Task: estimate the PBEsol result for Ca2Y2AgAuTe6 [Amm2] ((001) plane strained biaxially by +1%).
Answer: lowest q = 0 optical phonon frequency ν_opt (minus sign if imaginary) 14.75 cm⁻¹

Q: What does TASK give for Ba2MgInZn2Ga4 [C222] ((001) plane strained biaxially by -0.5%)?
A: The calculated band gap is 0.0 eV.

Q: What does EAM (force field) give for B19 TiAu [Pmma] (+1.5% biaxial strain in the (001) plane, other dimensions held)?
A: The strain energy per atom is 6.652 meV atom⁻¹ and the average in-plane stress (σ_xx + σ_yy)/2 (tensile > 0) is 3.842 GPa.

Task: estimate the B3PW91 result for ordered Cd0.5Hg0.25Zn0.25Se [Cm] ((001) plane strained biaxially by +0.8%).
Answer: calculated min. direct gap 1.341 eV

Task: estimate the r²SCAN+D3(BJ) result for LiAlSe2O8 [C2/m].
Answer: lowest q = 0 optical phonon frequency ν_opt (minus sign if imaginary) 137.4 cm⁻¹, ⟨ε_∞⟩ 2.949 and directionally averaged long-wavelength refractive index 1.717

Task: estimate the optPBE-vdW result for CoPt2Cu [P4/mmm].
Answer: DOS within ~0.2 eV of E_F 0.799 states/eV per atom, Fermi-surface average of v_F 4.036 10⁵ m/s, spin polarization near E_F -45.80 % and maximum spin magnetic moment on a single atom 1.957 μ_B

Task: estimate the MACE-MPA-0 (machine-learned potential) result for Al5N2P2As [Imm2] (remark: doubtful: it relaxed to a cell whose proportions differ from the given one's by over 8%).
Answer: formation energy per atom -0.7 eV/atom

Q: What does RPA@r²SCAN give for Ni2AuGa [P4/mmm]?
A: The formation energy per atom is -0.2 eV/atom.

Q: What does r2SCAN give for ordered In0.5Al0.5BP2 [Pmm2]?
A: The V/N is 17 A^3/atom.

Q: What does r2SCAN give for BaAgBiS3 [P21/m]?
A: The formation energy per atom is -1.1 eV/atom.

Task: estimate the r²SCAN+rVV10 result for rhombohedral graphite (C) [R-3m] (+2% strain along the [11-20] axis, no transverse cell relaxation).
Answer: average nearest-neighbor distance 1.421 Å, shortest C nearest-neighbour distance 1.421 Å and longest center-to-vertex distance in the C coordination polyhedron 1.437 Å

Task: estimate the LDA result for AlTlBiAsTe4 [P2/m].
Answer: DOS within ~0.4 eV of E_F 0.310 states/eV per atom, G_Hill 27.76 GPa, VRH-averaged elastic modulus E 69.12 GPa, maximum zone-centre vibrational frequency of the computational cell 155.9 cm⁻¹, Poisson's ratio (Voigt–Reuss–Hill average) 0.245 and speed of sound (longitudinal, polycrystalline) 3.340 km s⁻¹